LDA run on O'3-sodium nickel oxide (space group C2/m) finished: magnetic moment = 0.2 μB per atom
optB86b-vdW run on Pt4CuAl3 (space group P2/m) finished: formation energy = -0.8 eV per atom
LDA run on AuCuGaAl (space group F4̄3m), cell parameters taken from NiCuGaAl finished: density of states within about 0.2 eV of the Fermi level = 0.298 states/eV per atom, mean Fermi velocity = 7.379 10⁵ m/s
r2SCAN run on AuTaF₆ (space group P4₂/mcm) finished: formation energy = -2.7 eV per atom
PBEsol run on Cu₃Mo₁₃ (space group Amm2), applied [100]–[001] shear of +2.25% finished: density of states within about 0.4 eV of the Fermi level = 0.815 states/eV per atom, energy relative to the unstrained cell = 2.486 meV/atom, shear stress = 2.396 GPa
PBEsol run on HfSiC₂ (space group P6₃mc) finished: formation energy = -0.1 eV per atom
HSEsol run on C₆H₃Cl₃ (space group C2/c) finished: theoretical smallest direct gap = 4.795 eV, hole mass (harmonic mean over directions) = 2.051 m_e
PET-OMat-S (machine-learned potential) run on Y₅Ti₃N₈ (space group R3̄m), [11̄00] axis strained uniaxially by +1.6% finished: energy relative to the unstrained cell = 2.865 meV/atom, uniaxial stress, positive in tension = 4.590 GPa
LDA (VWN) run on Ti2Co (space group I4/mmm), -1.2% uniaxial strain along [110] finished: density of states within about 0.2 eV of the Fermi level = 0.931 states/eV per atom, mean Fermi velocity = 2.593 10⁵ m/s, largest spin moment on one atom = 0.000 μB
HSE06 run on IrSnTe4 (space group C2/m) finished: theoretical band gap = 0.0 eV
rSCAN run on In₆GaAlN₈ (space group P3m1) finished: hole mass (harmonic mean over directions) = 0.256 m_e
rSCAN run on Rh₂Pd₃ (space group R3̄m), at 2 GPa finished: density of states within about 0.2 eV of the Fermi level = 1.679 states/eV per atom
PET-MAD-S 1.6 (machine-learned potential) run on InAl₄BAs₆ (space group P3m1) finished: bulk modulus = 70 GPa
PBEsol run on NpTeO5, sheet finished: mean in-plane Young's modulus of the sheet = 61.25 N/m, largest spin moment on one atom = 0.776 μB
HSE06 run on MgSbTe₂I (space group C2/m) finished: theoretical smallest direct gap = 1.841 eV
MACE-MPA-0 (machine-learned potential) run on Rb₃OsS₄ (space group I4/mmm) (remark: doubtful: it relaxed to a cell whose proportions differ from the given one's by over 8%) finished: volume = 33 Å³ per atom
vdW-DF2 run on ZnRhTe (space group F4̄3m), (110) plane strained biaxially by -2.4% finished: volume = 22 Å³ per atom
LDA run on In₄SiO₈ (space group C2/m) finished: theoretical band gap = 1.1 eV
HSE06+D3(BJ) run on XeC₂O₄F₂ (space group C2/m), (100) plane strained biaxially by -3% finished: volume = 18 Å³ per atom
r2SCAN run on BaCaAsH (space group P6₃mc) finished: volume = 28 Å³ per atom
HSE06 run on Zr₂Pt₂GaBi (space group I4̄2d), (110) plane strained biaxially by -1% finished: theoretical band gap = 1.2 eV
PBEsol run on Co₅Ni₇ (space group C2/m) finished: spin polarisation near the Fermi level = -65.81 %, largest spin moment on one atom = 1.737 μB
SevenNet-0 (machine-learned potential) run on Ir₂CuAl₄ (space group R3̄m) finished: volume = 15 Å³ per atom
PBEsol run on Li₂Ge₂Se₃ (space group C2/m) finished: formation energy = -0.6 eV per atom